Computed values

At the DFT (r2SCAN) level, Co$_{2}$Fe$_{3}$Pt (10-10) (P-3m1) (14.0-Å-thick slab) shows a mean density of states in a window of roughly ±0.2 eV centred on E$_{F}$ of 0.722 states/eV per atom and a DOS spin polarization near E$_{F}$ of -57.78 %. According to DFT-PBEsol, ScSiY (I4/mmm) has a mean density of states in a window of roughly ±0.2 eV centred on E$_{F}$ of 1.300 states/eV per atom. According to hybrid DFT (HSE06), Ba$_{2}$Bi$_{3}$O$_{2}$Sr$_{4}$ (101) (I4/mmm) (14.9-Å-thick slab) has a mean density of states in a window of roughly ±0.2 eV centred on E$_{F}$ of 0.503 states/eV per atom. At the DFT (r2SCAN) level, AsCa$_{2}$Cu$_{2}$Sb (P-6m2) shows a mean density of states in a window of roughly ±0.2 eV centred on E$_{F}$ of 0.132 states/eV per atom. According to PBEsol+SOC, CeIr$_{2}$Sn$_{2}$ (P4/nmm) has a mean density of states in a window of roughly ±0.2 eV centred on E$_{F}$ of 1.567 states/eV per atom, a largest atomic spin magnetic moment of 0.525 Bohr magnetons and a maximum absolute m$_{orb}$ over all atomic sites of 0.511 Bohr magnetons. According to r2SCAN+D3(BJ), Ge$_{6}$Nb$_{2}$Ta (C222) has a mean density of states in a window of roughly ±0.2 eV centred on E$_{F}$ of 0.389 states/eV per atom. At the PBEsol+SOC level, Se$_{6}$TlU$_{2}$ (100) (Immm) (3.9-Å-thick slab) shows a mean density of states in a window of roughly ±0.2 eV centred on E$_{F}$ of 1.184 states/eV per atom, a largest atomic spin magnetic moment of 1.695 Bohr magnetons and a maximum absolute m$_{orb}$ over all atomic sites of 1.544 Bohr magnetons. At the DFT (r2SCAN) level, C$_{2}$Cr$_{3}$ (Cmcm) shows a mean density of states in a window of roughly ±0.2 eV centred on E$_{F}$ of 0.681 states/eV per atom. According to DFT-PBEsol, Al$_{2}$PdTi$_{3}$ (100) (Cmmm) (7.6-Å-thick slab) has a mean density of states in a window of roughly ±0.2 eV centred on E$_{F}$ of 1.233 states/eV per atom. According to optB88-vdW, BPd$_{2}$ (010) (Pnnm) (10.2-Å-thick slab) has a mean density of states in a window of roughly ±0.2 eV centred on E$_{F}$ of 0.284 states/eV per atom. At the DFT (r2SCAN) level, BaCu$_{2}$P$_{2}$ (100) (P4/nmm) (6.3-Å-thick slab) shows a mean density of states in a window of roughly ±0.2 eV centred on E$_{F}$ of 0.533 states/eV per atom. According to r2SCAN+SOC, orthorhombic B$_{2}$Ru (100) (18.5-Å-thick slab) has a mean density of states in a window of roughly ±0.2 eV centred on E$_{F}$ of 0.226 states/eV per atom.